Simulation summary

We ran r²SCAN on a defect pair of Si replacing In and a vacant Ga site in CuAu-I ordered InGaAs₂ [P4̄m2, tetragonal] (In and Ga layered alternately on (001) planes (idealized ordering of a mostly random alloy), defect charge -2, C1 symmetry) and found that its mean distance from Si to 4 As neighbours (for the defect's Si, 64-site cell, one k-point) is 2.415 Å and its net spin moment is 0 μB.